We ran r2SCAN+U on copper metasilicate (Pbcn, no. 60) and found that its E<sub>f</sub> is -2.1 eV atom⁻¹. When Bi<sub>2</sub>Sb<sub>3</sub>P<sub>3</sub> (P1, no. 1) is calculated with r2SCAN+rVV10, the E<sub>f</sub> is 0.0 eV atom⁻¹. We ran r2SCAN+U on NiPdF<sub>4</sub> (P2<sub>1</sub>/c, no. 14) and found that its E<sub>f</sub> is -1.8 eV atom⁻¹. We ran DFT (r2SCAN) on iron trialuminide (P4/mmm, no. 123) and found that its E<sub>f</sub> is -0.1 eV atom⁻¹. Measurements on FeAl3 (C2/m) find a formation enthalpy of -0.271 eV/atom (298 K). We ran DFT (r2SCAN) on Y<sub>4</sub>MnCoSi<sub>4</sub> (P2<sub>1</sub>/m, no. 11) and found that its E<sub>f</sub> is -0.8 eV atom⁻¹. When CoRuSi<sub>2</sub> (P2<sub>1</sub>, no. 4) is calculated with DFT (r2SCAN), the E<sub>f</sub> is -0.6 eV atom⁻¹. We ran DFT (r2SCAN) on TiNbN<sub>2</sub> (P6<sub>3</sub>/mmc, no. 194) and found that its E<sub>f</sub> is -1.6 eV atom⁻¹. When W7Ge3 (P4/mmm) is calculated with DFT (r2SCAN), the E<sub>f</sub> is 0.3 eV atom⁻¹. We ran DFT (r2SCAN) on NiIn<sub>4</sub>C<sub>2</sub> (P-3, no. 147) and found that its E<sub>f</sub> is -0.1 eV atom⁻¹. When Ru2InSb5 (P21) is calculated with r2SCAN+rVV10, the E<sub>f</sub> is -0.2 eV atom⁻¹. When ZnNi<sub>2</sub>GeO<sub>5</sub> (Imma, no. 74) is calculated with r2SCAN+U, the E<sub>f</sub> is -1.6 eV atom⁻¹. We ran DFT (r2SCAN) on Mg<sub>2</sub>Al<sub>4</sub>ZrSiN<sub>8</sub> (P1, no. 1) and found that its E<sub>f</sub> is -1.5 eV atom⁻¹. We ran r2SCAN+rVV10 on Mo2As3 (C2/m) (no spin) and found that its E<sub>f</sub> is -0.1 eV atom⁻¹. When Mo3As5 (C2/m) is calculated with r2SCAN+rVV10, the E<sub>f</sub> is -0.3 eV atom⁻¹. We ran DFT (r2SCAN) on YPt<sub>6</sub>In<sub>2</sub> (R3m, no. 160) and found that its E<sub>f</sub> is -0.6 eV atom⁻¹. When Sr<sub>2</sub>MoOS<sub>3</sub> (P4/mmm, no. 123) is calculated with DFT (r2SCAN), the E<sub>f</sub> is -1.8 eV atom⁻¹. We ran DFT (PBEsol) on Mg<sub>3</sub>Au<sub>2</sub>Al<sub>5</sub> (C2/c, no. 15) and found that its E<sub>f</sub> is -0.3 eV atom⁻¹. When VMoC (Pca21) is calculated with DFT (r2SCAN), the E<sub>f</sub> is -0.4 eV atom⁻¹. When tetragonal pentavanadium trisilicide is calculated with DFT (r2SCAN), the E<sub>f</sub> is -0.6 eV atom⁻¹. Experiment gives it a formation enthalpy of -462.6 kJ/mol, or -0.5993 eV/atom (tetragonal). When CrTiO<sub>3</sub> (R3c, no. 161) is calculated with r2SCAN+U, the E<sub>f</sub> is -2.7 eV atom⁻¹. We ran r2SCAN+rVV10 on KCd<sub>4</sub>BiAs<sub>4</sub> (P2/m, no. 10) and found that its E<sub>f</sub> is -0.2 eV atom⁻¹. When GeCF (P-3m1) is calculated with r2SCAN+rVV10, the E<sub>f</sub> is -0.7 eV atom⁻¹. We ran DFT (r2SCAN) on Al<sub>4</sub>Nb<sub>3</sub>O<sub>13</sub>F (P3, no. 143) and found that its E<sub>f</sub> is -3.1 eV atom⁻¹. When C5H4 (Pm) is calculated with r2SCAN+rVV10, the E<sub>f</sub> is -0.1 eV atom⁻¹.